{"compound": "amorphous In-Ga-Zn-O (In:Ga:Zn = 4:1:1)", "system": "O atom (bonded to 1 In, 1 Ga and 1 Zn at 1.84 to 2.05 Å), quenched, defect-free, sample ID 3", "method": "HSE06 on r2SCAN geometries", "remark": "such values missed their lab check; a learned potential made the glass", "¹⁷O quadrupole coupling constant (C_Q) [MHz]": 5.96}
{"compound": "bare Cu(111)", "system": "reaction Hf(MeCp)2Me(OMe) → Hf(MeCp)2(OMe)* + Me* (Hf(MeCp)2Me(OMe) = methoxo(methyl)bis(methylcyclopentadienyl)hafnium) at a full inhibitor layer of butanethiol (bound by BuSH → C4H9S* + ½ H2; 6.1 per nm²), less one molecule per cell,, 1.48 nm² cell", "method": "rev-vdW-DF2//r2SCAN+rVV10", "remark": "not checked against measurements; a lower path may exist; a surface atom is drawn up, over an unknown barrier; an unconfirmed saddle", "energy of the transition state with respect to the separated reactants [eV]": 2.51, "activation energy from the adsorbed state [eV]": 3.10, "inhibitor-induced shift in transition-state energy (inhibited minus uninhibited surface, each at its best site) [eV]": 2.80}
{"compound": "an extra Ru atom in amorphous Ta2O5", "system": "charge +1, Fermi level at mid-gap, mean over cells' lowest sites", "method": "DD-PBE0 on r2SCAN geometries", "remark": "not checked against measurements; a learned potential made the glass", "incorporation energy relative to an isolated Ru atom [eV]": -3.98}
{"compound": "an isolated pair of neutral Be and Al atoms", "system": "lowest electronic state found, classical scattering by the repulsive part of the potential, by centre-of-mass energy", "method": "scalar-relativistic Hartree-Fock", "remark": "not checked against measurements", "σMT(E = 100 eV) [Å²]": 1.56, "σMT(E = 300 eV) [Å²]": 0.737, "σMT(E = 1000 eV) [Å²]": 0.268, "σMT(E = 3000 eV) [Å²]": 0.0834}
{"compound": "low-density amorphous InGaZnO4 (4.75 g/cm³)", "system": "O atom (bonded to 2 Ga and 1 Zn; 2.40 Å from the defect) at interstitial H (charge +1; as a hydroxyl; nearest metals Ga at 2.5 Å, In at 2.8 Å, In at 2.9 Å, In at 3.0 Å and In at 3.0 Å)", "method": "r2SCAN", "remark": "not checked against measurements; a learned potential made the glass; includes a lasting rearrangement of the glass; without the cell's charged background, about 0.2 eV higher per unit of positive charge; with the core hole its sign may differ", "initial-state contribution to the O 1s binding energy shift from the average over O atoms in the defect-free film [eV]": -0.07, "initial-state O 1s core-level shift (CLS) from the same atom's binding energy in the pristine structure [eV]": 0.05}
{"compound": "4H-SiC", "system": "Pd_Si, at the 2b Wyckoff position with 4 C nearest neighbours, average distance 1.89 Å", "method": "r2SCAN", "r_min(Pd–C), charge state q = +2 [Å]": 2.01, "Pd displacement from the ideal lattice site, charge state +2 [Å]": 0.03, "r_min(Pd–C), charge state q = +1 [Å]": 2.03, "Pd displacement from the ideal lattice site, charge state +1 [Å]": 0.03, "r_min(Pd–C), charge state q = 0 [Å]": 2.05, "Pd displacement from the ideal lattice site, charge state 0 [Å]": 0.01}
{"compound": "gaseous Ni(CO)3(py)", "system": "name: tricarbonyl(pyridine)nickel", "method": "binary-encounter-Bethe (BEB) theory on Hartree-Fock orbitals with an ωB97M-V threshold", "remark": "not checked against measurements; its ionization threshold is unsure; Hartree-Fock's electronic state may differ from DFT's", "total electron impact ionisation cross-section at 8 eV [Å²]": 0.153, "total electron impact ionisation cross-section at 10 eV [Å²]": 0.519, "total electron impact ionisation cross-section at 12 eV [Å²]": 1.24, "total electron impact ionisation cross-section at 15 eV [Å²]": 2.53, "total electron impact ionisation cross-section at 20 eV [Å²]": 5.78, "total electron impact ionisation cross-section at 30 eV [Å²]": 12.5}
{"compound": "near-interfacial V_O defect with one N atom added, a-Al2O3 on a-InGaZnO4", "system": "at a depth of 5.1 Å in amorphous Al2O3 from interface 2", "method": "r2SCAN", "remark": "one site in one model; not checked against measurements", "N binding energy at fixed charge state q = 0 (free-atom reference, positive = bound) [eV]": 5.41}